{"formula": "Ta(NMe2)5 adsorbed on amorphous HfO2 with 6.7 F per nm²", "case": "molecular adsorption, coverage 0.84 nm⁻²", "xc": "r²SCAN+rVV10", "remark": "one small patch, and a learned potential made the glass; the surface is metastable, as it has a lower form; a bond of the surface opens", "q_ads (Bader, net) [e]": 0.18, "VL shift upon adsorption [eV]": -0.93}
{"formula": "I adatom on Si-terminated tetragonal WSi2(112) at an I precoverage of 6.4 nm⁻²", "case": "supercell area of 1.24 nm²", "xc": "rev-vdW-DF2", "remark": "the surface itself rearranges", "total net Bader charge summed over the adsorbate atoms [e]": -0.30, "change in work function due to adsorption [eV]": -0.13, "highest-frequency harmonic mode of the adsorbate [cm⁻¹]": 140}
{"formula": "MoH2Cp2 adsorbed on Si-terminated tetragonal MoSi2(112) precovered with 7.3 H per nm²", "case": "supercell area of 1.65 nm²", "xc": "rev-vdW-DF2", "remark": "the surface itself rearranges", "total net Bader charge summed over the adsorbate atoms [e]": 0.23, "change in work function due to adsorption [eV]": -1.45, "highest-frequency harmonic mode of the adsorbate [cm⁻¹]": 3166}
{"formula": "CH3CH2I adsorbed on Mo(110) precovered with 8.9 Cl per nm²", "case": "1.12 nm² cell", "xc": "rev-vdW-DF2", "total net Bader charge summed over the adsorbate atoms [e]": 0.02, "change in work function due to adsorption [eV]": -0.05, "highest-frequency harmonic mode of the adsorbate [cm⁻¹]": 3065}
{"formula": "acetylacetone (enol) adsorbed on α-cristobalite SiO2(101) with 4.9 OCH3 per nm²", "case": "molecular adsorption, coverage 0.61 nm⁻²", "xc": "r²SCAN+rVV10", "remark": "distant slab atoms move, so it may depend on the cell's size", "q_ads (Bader, net) [e]": 0.01, "VL shift upon adsorption [eV]": 0.78}
{"formula": "acetylacetone (enol) adsorbed on fluorinated anatase TiO2(001), with 4.7 terminal F per nm²", "case": "molecular adsorption, coverage 0.78 nm⁻²", "xc": "r²SCAN+rVV10", "remark": "the real surface's reconstruction is left out", "q_ads (Bader, net) [e]": 0.18, "VL shift upon adsorption [eV]": -1.58}
{"formula": "TiBr4 adsorbed on Al-terminated γ-TiAl(110) precovered with 7.3 Br per nm²", "case": "supercell area of 1.37 nm²", "xc": "rev-vdW-DF2", "remark": "the surface itself rearranges; an adsorbed state may be short-lived; the layer has a lower arrangement that the search missed; may include a further rebuilding of the surface", "total net Bader charge summed over the adsorbate atoms [e]": -0.17, "change in work function due to adsorption [eV]": -0.24, "highest-frequency harmonic mode of the adsorbate [cm⁻¹]": 381}
{"formula": "HNMe2 adsorbed on bare β-Si3N4(10-10)", "case": "coverage 0.76 per nm², intact", "xc": "r²SCAN+rVV10", "remark": "a bond of the surface opens", "q_ads (Bader, net) [e]": 0.06, "VL shift upon adsorption [eV]": -1.47}
{"formula": "cyclo[CCCH2CHCCHCH2CH]* on Pt(111)", "xc": "rev-vdW-DF2", "total net Bader charge summed over the adsorbate atoms [e]": -0.11, "ΔΦ (after minus before adsorption) at one adsorbate per 1.29 nm² [eV]": -1.17, "highest-frequency harmonic mode of the adsorbate [cm⁻¹]": 3003}
{"formula": "Rh(cyclo[CH2CHCHCHCHCH])(MeCp) adsorbed on Rh(100)", "xc": "rev-vdW-DF2", "remark": "a bond is so stretched that an adsorbate may be little more than its pieces", "total net Bader charge summed over the adsorbate atoms [e]": -0.29, "ΔΦ (after minus before adsorption) at one adsorbate per 1.82 nm² [eV]": -1.03, "highest-frequency harmonic mode of the adsorbate [cm⁻¹]": 3095}
{"formula": "SiH3SiHSiH3 surface species on ScSi(010) with Sc and Si in the topmost layer (axis lengths c < a < b)", "xc": "rev-vdW-DF2", "total net Bader charge summed over the adsorbate atoms [e]": -0.93, "ΔΦ (after minus before adsorption) at one adsorbate per 1.16 nm² [eV]": 0.60, "highest-frequency harmonic mode of the adsorbate [cm⁻¹]": 2135}
{"formula": "GeH4 adsorbed on the hydroxylated (10-10) surface of wurtzite ZnO carrying 3.0 terminal OH, 3.0 bridging OH and 3.0 H2O per nm²", "case": "molecular adsorption, coverage 0.75 nm⁻²", "xc": "r²SCAN+rVV10", "q_ads (Bader, net) [e]": 0.01, "VL shift upon adsorption [eV]": -0.01}
{"formula": "SiF3 adsorbed on CsCl-type RuSi(110), Ru/Si termination, F precoverage 12.3 nm⁻²", "case": "supercell area of 0.97 nm²", "xc": "rev-vdW-DF2", "remark": "the surface itself rearranges; the layer rearranges into a lower form than its reference; an adsorbed state may be short-lived; the layer has a lower arrangement that the search missed; may include a further rebuilding of the surface", "total net Bader charge summed over the adsorbate atoms [e]": 0.02, "change in work function due to adsorption [eV]": 0.04, "highest-frequency harmonic mode of the adsorbate [cm⁻¹]": 910}
{"formula": "SiHCl3(ads) on Mo3Si(110) with Si termination and a precoverage of 8.9 Si/nm²", "case": "supercell area of 1.35 nm²", "xc": "rev-vdW-DF2", "total net Bader charge summed over the adsorbate atoms [e]": -0.05, "change in work function due to adsorption [eV]": -0.24, "highest-frequency harmonic mode of the adsorbate [cm⁻¹]": 2235}
{"formula": "I(ads) on NbSi2(10-12) (Si termination, CH3 precoverage 7.8 nm⁻²)", "case": "supercell area of 1.53 nm²", "xc": "rev-vdW-DF2", "remark": "the surface itself rearranges; may include a further rebuilding of the surface", "total net Bader charge summed over the adsorbate atoms [e]": -0.50, "change in work function due to adsorption [eV]": 0.27, "highest-frequency harmonic mode of the adsorbate [cm⁻¹]": 107}
{"formula": "OH/GaSb(110), clean surface", "case": "molecular adsorption, coverage 0.63 nm⁻²", "xc": "r²SCAN+rVV10", "q_ads (Bader, net) [e]": -0.65, "VL shift upon adsorption [eV]": 0.21, "absolute Hirshfeld spin moment of the adsorbate [Bohr magnetons]": 0.01}
{"formula": "Ta(NtBu)(NEt2)3 adsorbed on bare AlN(10-10)", "case": "coverage 0.59 per nm², intact", "xc": "r²SCAN+rVV10", "remark": "partly dissociated, with a bond stretched by over 18%", "q_ads (Bader, net) [e]": -0.37, "VL shift upon adsorption [eV]": -0.81}
{"formula": "RuCp2 adsorbed on bare tetragonal W2N(001), of the β-Mo2N type", "case": "molecular adsorption, coverage 0.68 nm⁻²", "xc": "r²SCAN+rVV10", "remark": "partly dissociated, with a bond stretched by over 18%; the surface is metastable, as it has a lower form", "q_ads (Bader, net) [e]": -1.92, "adsorbate-induced work function change [eV]": -0.37}
{"formula": "WF6 on InP(100) (2×2) with P dimers each bearing a single H", "case": "molecular adsorption, coverage 0.72 nm⁻²", "xc": "r²SCAN+rVV10", "q_ads (Bader, net) [e]": -0.51, "VL shift upon adsorption [eV]": 0.69}
{"formula": "CH3O adsorbed on F-precovered Ru(0001) with 11.8 F atoms per nm²", "case": "supercell area of 1.02 nm²", "xc": "rev-vdW-DF2", "total net Bader charge summed over the adsorbate atoms [e]": -0.28, "change in work function due to adsorption [eV]": -0.60, "highest-frequency harmonic mode of the adsorbate [cm⁻¹]": 3078}
{"formula": "ZrCp(NMe2)3 adsorbed on hydroxylated β-Ga2O3(010), with 5.8 terminal OH and 5.8 bridging OH per nm²", "case": "molecular adsorption, coverage 0.73 nm⁻²", "xc": "r²SCAN+rVV10", "q_ads (Bader, net) [e]": 0.08, "VL shift upon adsorption [eV]": -0.64}
{"formula": "Si2H6(ads) on clean Al(111)", "case": "molecular adsorption, coverage 0.91 nm⁻²", "xc": "r²SCAN+rVV10", "remark": "some Bader basins are ill defined", "q_ads (Bader, net) [e]": -0.06}
{"formula": "Hf(NH3)I4 adsorbed on Hf/N-terminated HfN(100)", "xc": "rev-vdW-DF2", "total net Bader charge summed over the adsorbate atoms [e]": -0.87, "ΔΦ (after minus before adsorption) at one adsorbate per 1.03 nm² [eV]": -0.02, "highest-frequency harmonic mode of the adsorbate [cm⁻¹]": 3449}
{"formula": "CHOH adsorbed on Al/Cu-terminated θ-CuAl2(101)", "xc": "rev-vdW-DF2", "total net Bader charge summed over the adsorbate atoms [e]": -1.18, "ΔΦ (after minus before adsorption) at one adsorbate per 1.41 nm² [eV]": -0.18, "highest-frequency harmonic mode of the adsorbate [cm⁻¹]": 3471}
{"formula": "SiH3 adsorbed on a silicon-terminated TaSi2(10-12) slab precovered with 15.7 fluorine atoms per nm²", "case": "supercell area of 1.53 nm²", "xc": "rev-vdW-DF2", "remark": "the surface itself rearranges; the layer rearranges into a lower form than its reference; the layer has a lower arrangement that the search missed; the search may have missed a lower arrangement of the layer; may include a further rebuilding of the surface", "total net Bader charge summed over the adsorbate atoms [e]": 0.30, "change in work function due to adsorption [eV]": -0.18, "highest-frequency harmonic mode of the adsorbate [cm⁻¹]": 2213}
{"formula": "SiH2Cl* on Ni/Si-terminated NiSi(111) bearing 1.9 pre-adsorbed 1-dimethylamino-2-propoxide (dmap) ligands per nm²", "case": "1.54 nm² cell, dmap: 1-dimethylamino-2-propoxide", "xc": "rev-vdW-DF2", "remark": "the layer has a lower arrangement that the search missed", "total net Bader charge summed over the adsorbate atoms [e]": -0.16, "change in work function due to adsorption [eV]": 0.69, "highest-frequency harmonic mode of the adsorbate [cm⁻¹]": 2065}
{"formula": "CoCp(CO)2 adsorbed on Co/Si-terminated CoSi(100) precovered with 6.4 Cl per nm²", "case": "supercell area of 1.56 nm²", "xc": "rev-vdW-DF2", "remark": "the surface itself rearranges; the layer rearranges into a higher form than its reference, and a lower one may exist", "total net Bader charge summed over the adsorbate atoms [e]": 0.06, "change in work function due to adsorption [eV]": -0.93, "highest-frequency harmonic mode of the adsorbate [cm⁻¹]": 3161}
{"formula": "Ti(cyclo[CCHCHCHCH])(CH3)2Cp adsorbed on Si/Ti-terminated C54-TiSi2(131) (axes a < b < c)", "xc": "rev-vdW-DF2", "remark": "an adsorbate's ring lies on the surface, and has nearly left its metal", "total net Bader charge summed over the adsorbate atoms [e]": -0.62, "ΔΦ (after minus before adsorption) at one adsorbate per 1.84 nm² [eV]": -0.20, "highest-frequency harmonic mode of the adsorbate [cm⁻¹]": 3170}
{"formula": "Si(100)-(2×1) with one F on each dimer atom and adsorbed W(CO)6", "case": "molecular adsorption, coverage 0.85 nm⁻²", "xc": "r²SCAN+rVV10", "q_ads (Bader, net) [e]": 0.01, "VL shift upon adsorption [eV]": -0.36}
{"formula": "atomic Cl adsorbed on δ-Ni2Si(100) (indexed with b < a < c, Ni termination) pre-dosed to 5.7 CO per nm²", "case": "supercell area of 1.05 nm²", "xc": "rev-vdW-DF2", "total net Bader charge summed over the adsorbate atoms [e]": -0.60, "change in work function due to adsorption [eV]": 0.03, "highest-frequency harmonic mode of the adsorbate [cm⁻¹]": 238}
{"formula": "SiI2CH3 adsorbed on Si-terminated Mo5Si3(110)", "xc": "rev-vdW-DF2", "remark": "some starts fell apart, so it may be short-lived", "total net Bader charge summed over the adsorbate atoms [e]": -0.24, "ΔΦ (after minus before adsorption) at one adsorbate per 1.01 nm² [eV]": -0.12, "highest-frequency harmonic mode of the adsorbate [cm⁻¹]": 3025}
{"formula": "CH3CH(CH3)NCHCHNC(CH3)CH3 on the (111) surface of nickel", "xc": "rev-vdW-DF2", "total net Bader charge summed over the adsorbate atoms [e]": -0.41, "ΔΦ (after minus before adsorption) at one adsorbate per 1.32 nm² [eV]": -1.48, "highest-frequency harmonic mode of the adsorbate [cm⁻¹]": 3046}